RPBE//rev-vdW-DF2 gives the reaction CH3CH2I* → CH3CHI* + H* on Mo(110) precovered with 2.3 acac per nm² (1.75 nm² cell, acac: acetylacetonate) (remark: an adsorbed state may be short-lived; the layer has a lower arrangement that the search missed) a reverse activation barrier from the separately adsorbed products of 0.75 eV.